Simulation summary

At the r2SCAN+D3(BJ) level, SiIBr2 in C2/m (on the lattice of GeIBr2) shows a me* of 1.22 m_e. According to LMBJ, Cs2MnCl4 (cesium tetrachloromanganate(II)) in I4/mmm (remark: not the ground state; doubtful) has a me* of 1.65 m_e. According to SCAN+rVV10, ScBiS3 in R3c ((0001) in-plane biaxial strain of +2%) (remark: doubtful) has a me* of 0.66 m_e. According to PBEsol, La3TaS7 in Cmcm has a me* of 0.38 m_e. According to PBEsol, In4B3P7 in Imm2 (remark: doubtful: the gap is so narrow that the bands may be inverted) has a me* of 0.30 m_e. According to r2SCAN, AgAlSnTe4 in I-4 has a me* of 0.40 m_e. According to rev-vdW-DF2, ZrPtS3Se in Cm has a me* of 0.57 m_e. At the GLLB-SC level, FeSi2 in Cmce (-3% biaxial strain in the (010) plane) shows a me* of 3.18 m_e. According to LDA, rhombohedral boron nitride (sheared by +3% between the [1-100] and [11-20] axes) has a me* of 0.49 m_e. According to PBEsol, chalcopyrite copper gallium telluride (uniaxial [110] strain of -0.5%) has a me* of 0.04 m_e. According to r2SCAN, Li2Al2GeO6 in C2/m has a me* of 0.55 m_e. At the r2SCAN+rVV10 level, Pb2SeBr2 in R-3m (under uniaxial strain of -3.6% in the [1-100] direction, other dimensions fixed) shows a me* of 0.27 m_e. At the AK13 level, Ga4AlN2As3 in Imm2 shows a me* of 0.12 m_e. At the rVV10 level, C10H4Cl2N4S4 in P21/c shows a me* of 1.42 m_e. Experimentally, unstrained CuGaS2 (I-42d) has an electron mass of 0.13 m_e (phase-shift-difference). According to GLLB-SC, chalcopyrite CuGaS2 in I-42d (-3% uniaxial strain along [110], other dimensions held) has a me* of 0.19 m_e. At the PBEsol level, K2HgSiTe4 in I-42m (under uniaxial strain of +1.5% in the [001] direction, other dimensions fixed) shows a me* of 0.31 m_e.